Calculated properties

Task: estimate the RPBE on r2SCAN geometries result for the recoil ejection of SiCl from the surface of Cl-passivated Si(111) (one Cl per top-layer Si) (kick 50° from the outward normal at a random open azimuth to the group SiCl as a whole, which has 3 Si-Si bonds to the surface and whose Si lies 2.06 Å below the highest atom, 1.15 nm² cell at 0 K) (remark: the same calculation in r2SCAN missed its lab check on differences between elements' cohesive energies).
Answer: single-point removal energy of neutral SiCl with no geometry optimization 5.08 eV